DFT results

Mg3TiNi2 (space group Fd-3m) by DFT-r2SCAN -> permittivity at 633 nm (ε1) 3.0, permittivity at 633 nm (ε2) 27
CaLaMg2Ni (space group P4/mmm) by DFT-r2SCAN -> permittivity at 633 nm (ε1) 2.1, permittivity at 633 nm (ε2) 12
Sc2Ni4ZnGa3 (space group P-4m2) by DFT-r2SCAN -> permittivity at 633 nm (ε1) -3.5, permittivity at 633 nm (ε2) 14
Sr2Ir4Ga3Sn (space group P-4m2) by DFT-r2SCAN -> permittivity at 633 nm (ε1) -4.2, permittivity at 633 nm (ε2) 24
Sr2GaSn6 (space group Amm2) by DFT-r2SCAN -> permittivity at 633 nm (ε1) -4.5, permittivity at 633 nm (ε2) 22
Ba2Au4ZnSi3 (space group P-4m2) by DFT-r2SCAN -> permittivity at 633 nm (ε1) -0.98, permittivity at 633 nm (ε2) 18
Au8InAl2 (space group C2/m) by DFT-r2SCAN -> permittivity at 633 nm (ε1) -18, permittivity at 633 nm (ε2) 17
NdRh2Si2 (space group I4/mmm) by DFT-r2SCAN -> permittivity at 633 nm (ε1) -2.4, permittivity at 633 nm (ε2) 16